Computed values

H-Si(100) (2×1, singly terminated dimer atoms) relative to a-HfO2 at a surface OH coverage of 6.7 nm⁻², initial uptake of tetrakis(dimethylamido)hafnium after the inhibitor butylphosphonic acid (100 Pa; a layer with a one-molecule gap in each cell wherever it stays), precursor pressure at the surface 10 Pa
functional: transition-state theory on optB88-vdW//r2SCAN+rVV10 (no better than guessing on published processes)
remark: r2SCAN+rVV10 missed its lab check on sticking probabilities; first steps on ideal surfaces, not a film's selectivity; one patch of a glass that a learned potential made; this approach missed its lab check on selectivity; uptake on HfO2 may be too high
log10 uptake rate ratio (H-terminated Si/HfO2) at 150 °C: -15.5
log10 uptake rate ratio (H-terminated Si/HfO2) at 250 °C: -14.2